{"formula": "Ta4CN3", "sg": "Fmm2", "xc": "GGA-PBE", "D(E) averaged from about 0.4 eV below to about 0.4 eV above EF [states/eV per atom]": 0.335}
{"formula": "MoN", "sg": "P63/mmc", "xc": "revPBE", "D(E) averaged from about 0.4 eV below to about 0.4 eV above EF [states/eV per atom]": 0.405}
{"formula": "Sn4As3", "sg": "R-3m", "case": "neutral Sn interstitial, 28-atom cell", "xc": "r²SCAN", "D(E) averaged from about 0.4 eV below to about 0.4 eV above EF [states/eV per atom]": 0.307}
{"formula": "TiAl3C3", "sg": "P6_3/mmc", "case": "As(C) (3-fold site), substitution level 1/18", "xc": "r²SCAN", "D(E) averaged from about 0.4 eV below to about 0.4 eV above EF [states/eV per atom]": 0.235}